Calculated properties

formula, system, method, remark, 298 K enthalpy referenced to the isolated reactants [kJ mol⁻¹]
reactant complex for gas-phase abstraction from Al(C2H5)3 by CH3 to give Al(CH3CH)(C2H5)2 and CH4, spin multiplicity 2, r²SCAN-D4//ωB97X-D3(BJ), not checked against measurements, -32.4
the reactant complex of the gas-phase reaction Ru(C6H6)(chd) + Si(O)(OSiH3)3 → Ru(cyclo[CH2CHCHCHCHCH])(C6H6) + Si(OH)(OSiH3)3, "doublet; second reactant: a molecular model of a non-bridging oxygen, which is an Si-O radical; surface modeled: silica; chd: 1,3-cyclohexadiene", r²SCAN-D4//ωB97X-D3(BJ), not checked against measurements, -205.6
product complex of the gas-phase reaction Si(CH3)3(NHSi(CH3)3) + Si(NH2)(OSiH3)3 → Si(CH3)3(NHSi(OSiH3)3) + Si(CH3)3(NH2), singlet; second reactant: a molecular model of an amino group on oxide; surface modeled: silicon oxynitride, PBE0-D3(BJ)//ωB97X-D3(BJ), not checked against measurements, -44.8
"product complex (PC) for Hf(CH3O)4 + HCl → Hf(CH3O)3Cl + CH3OH (protolysis, gas phase)", singlet state, PBE0-D3(BJ)//ωB97X-D3(BJ), not checked against measurements, -93.4
intermediate in the homogeneous gas-phase conversion of SiH3N(CH3)2 and HI into SiH3I and HN(CH3)2 via protolysis, "singlet electronic state, Si still bonded to N and H newly bonded to N, no other reacting bonds present", ωB97M-V//ωB97X-D3(BJ), not checked against measurements, -37.1
the product complex of the gas-phase reaction SiCl3(CH2CH2CH3) + Si(NH2)4 → Si(NH2)3(NHSiCl2(CH2CH2CH3)) + HCl, singlet; second reactant: a molecular model of an amino group; surface modeled: silicon nitride, PW6B95-D3(BJ)//ωB97X-D3(BJ), not checked against measurements, -25.3
reactant complex of the gas-phase reaction Al(CH3CH(CH3)O)(CH3)2 + SiH3NHSiH3 → Al(N(SiH3)2)(CH3)2 + CH3CH(CH3)OH, singlet; second reactant: a molecular model of an imide bridge; surface modeled: silicon nitride, r²SCAN-D4//ωB97X-D3(BJ), not checked against measurements, -71.6
reactant complex of the gas-phase oxidative addition RhCp(CO) + HI → RhHCpI(CO), singlet state, PBE0-D3(BJ)//ωB97X-D3(BJ), not checked against measurements, -103.1
"reactant complex (RC) for ScCl3 + (CH3)3CNH2 → Sc((CH3)3CNH)Cl2 + HCl (protolysis, gas phase)", singlet state, r²SCAN-D4//ωB97X-D3(BJ), not checked against measurements, -170.3
intermediate in the gas-phase exchange of ligands between ZrF4 and Al(C2H5)3 to give Zr(C2H5)F3 and Al(C2H5)2F, "2S+1 = 1, both reactant-side and product-side bonds present", ωB97M-V//ωB97X-D3(BJ), not checked against measurements, -99.3
encounter complex of CuI and NH3 en route to the oxidative-addition product CuH(NH2)I in the gas phase, singlet state, PBE0-D3(BJ)//ωB97X-D3(BJ), not checked against measurements, -150.9
product complex for the gas-phase ligand-exchange reaction ZrCl4 + Zn(C2H5)2 → Zr(C2H5)Cl3 + Zn(C2H5)Cl, singlet state, PBE0-D3(BJ)//ωB97X-D3(BJ), not checked against measurements, -56.4
reactant-complex minimum on the gas-phase potential energy surface for MoCl5 + SiH(NH2)3 → MoHCl4 + SiCl(NH2)3, doublet; second reactant: a molecular model of a hydride on nitride; surface modeled: silicon nitride, ωB97M-V//ωB97X-D3(BJ), not checked against measurements, -105.2
an intermediate of the gas-phase addition MoO2Br2 + BH3 → MoH(O)(BH2O)Br2, "singlet, with both the old and the new bonds", PBE0-D3(BJ)//ωB97X-D3(BJ), not checked against measurements, -95.8
prereactive complex for MoOCl4(g) + Si(O)(OSiH3)2(g) → MoO(OSiCl(OSiH3)2)Cl3(g), "singlet; second reactant: a molecular model of a silanone, which is an Si=O; surface modeled: silica", PBE0-D3(BJ)//ωB97X-D3(BJ), not checked against measurements, -71.5
product complex of the gas-phase ligand exchange Ru(C2H5)Cp(CO)2 + AlCl3 → RuCpCl(CO)2 + Al(C2H5)Cl2, singlet state, PBE0-D3(BJ)//ωB97X-D3(BJ), not checked against measurements, -71.3
RhCl3···H pre-reaction complex for gas-phase abstraction leading to RhCl2 + HCl, spin multiplicity 2, ωB97M-V//ωB97X-D3(BJ), not checked against measurements; a ground state's spin is unsure, -238.4
pre-reaction complex of the gas-phase insertion RhCl(CO)2 + SiF2 → Rh(SiClF2)(CO)2, singlet state, PBE0-D3(BJ)//ωB97X-D3(BJ), not checked against measurements, -157.6
"reactant complex (RC) for Al(CH3)2Cl + (CH3)2NNH2 → Al(CH3N(CH3)NH)(CH3)2 + HCl (protolysis, gas phase)", singlet state, ωB97M-V//ωB97X-D3(BJ), not checked against measurements, -132.3
reactant complex of the gas-phase abstraction Ru(C2H5)Cp(CO)2 + H → Ru(C2H4)Cp(CO)2 + H2, spin multiplicity 2, PW6B95-D3(BJ)//ωB97X-D3(BJ), not checked against measurements, -1.1
encounter complex of Co(CO)3 and NH3 en route to the oxidative-addition product CoH(NH2)(CO)3 in the gas phase, spin multiplicity 2, ωB97M-V//ωB97X-D3(BJ), not checked against measurements, -61.9
product complex of the gas-phase ligand exchange Pt(MeCp)(CH3)3 + AlH3 → PtH(MeCp)(CH3)2 + AlH2(CH3), singlet state, PBE0-D3(BJ)//ωB97X-D3(BJ), not checked against measurements, -118.4
precursor complex in the gas-phase ligand metathesis of RhCl(PF3)2 with Al(CH3)3 giving Rh(CH3)(PF3)2 and Al(CH3)2Cl, singlet state, PW6B95-D3(BJ)//ωB97X-D3(BJ), not checked against measurements, -136.8
product complex of the gas-phase ligand exchange Rh(acac)3 + BH3 → RhH(acac)2 + BH2OC(CH3)(CHC(CH3)(O)), singlet; acac: acetylacetonate, ωB97M-V//ωB97X-D3(BJ), not checked against measurements, -158.6